Computed values

Q: What does PET-OMat-S (machine-learned potential) give for VNb2Ta3C6 [#12]?
A: The softest optical mode frequency at q = 0 (negative if unstable) is -76.00 cm^-1.

Task: estimate the EAM (force field) result for Pt3Pd [P63/mmc].
Answer: stiffness matrix element C44 43.08 GPa, polycrystalline Poisson's ratio ν (Hill average) 0.394, polycrystalline longitudinal sound velocity 4.286 km/s, transverse sound velocity v_t of the polycrystalline aggregate 1.792 km/s and Debye characteristic temperature from elastic data 244.3 K

Q: What does MACE-MPA-0 (machine-learned potential) give for a Cd3Mg2Te5(100) slab [#44] (4.6 Å film)?
A: The surface energy is 0.19 J m-2.

Q: What does GGA-PBEsol give for a Ni2SmGe2(100) slab [#139] (8.1 Å film)?
A: The density of states within about 0.2 eV of the Fermi energy is 2.246 states/eV per atom and the degree of spin polarisation around E_F is 76.57 %.

Q: What does HSE06 hybrid DFT give for Co_Ni (9-fold site) in a sheet of Ni2TaTe3 (1 in 12) (remark: doubtful: the result may have an error that comes from the set-up or the analysis)?
A: The electron work function is 4.83 eV.

Q: What does r²SCAN+SOC give for Ti_Al (site 3 of 3) in Al5Mo [#182] (1 in 30) (remark: doubtful: it includes the strain energy of another functional's geometry)?
A: The substitution energy is -0.05 eV.

Q: What does DFT-LDA give for Mg2Au3Ag4 [C2/m]?
A: The volume per atom is 16.5 Å^3/atom.

Task: estimate the r2SCAN meta-GGA result for Va_Sn^{0} (next to 3 Ge and 1 Sn) in Sn2GeSi [#8] (24-atom cell).
Answer: mean outward relaxation of the nearest neighbours around the defect -0.140 Å and maximum change in position of a host atom 0.499 Å

Q: What does MACE-MPA-0 (machine-learned potential) give for PtNbGe [#11]?
A: The VRH shear modulus G is 65.89 GPa, the Young's modulus (Voigt–Reuss–Hill average) is 179.3 GPa, the polycrystalline Poisson's ratio ν (Hill average) is 0.360, the polycrystalline longitudinal sound velocity is 4.938 km/s, the transverse sound velocity v_t of the polycrystalline aggregate is 2.308 km/s and the Debye characteristic temperature from elastic data is 306.1 K.

Q: What does rVV10 give for TiPbO3 [#11]?
A: The reciprocal of the direction-averaged inverse hole effective mass is 1.001 m0.

Q: What does r2SCAN meta-GGA give for Mg_Cd^{0} in CdMg3CsAs3 [#25] (32-atom cell, from the pure elements)?
A: The defect formation energy is -0.88 eV.

Task: estimate the r²SCAN+D3(BJ)-ATM+SOC result for the (10-10) surface of LaPdCd [P-62m] (13.2 Å film).
Answer: electron work function 2.88 eV

Task: estimate the HSE06 hybrid DFT result for a Mo2W2V7(100) slab [#12] (10.8 Å film).
Answer: theoretical band gap 0.00 eV

Task: estimate the GGA-PBEsol result for Ga substituting for Ge in GeSi2O6 [C2/c] (1 in 4).
Answer: net magnetic moment of the simulation cell (spin only) 1 μB and largest local spin magnetic moment μ_spin 0.137 μB

Task: estimate the r2SCAN meta-GGA result for an AlNi4(001) slab [#87] (7.1 Å film).
Answer: electron work function 4.81 eV

Q: What does HSE06 hybrid DFT give for a ZnAg2La(11-20) slab [#166] (4.6 Å film) (remark: doubtful: it includes the strain energy of another functional's geometry)?
A: The surface energy is 0.84 J m-2.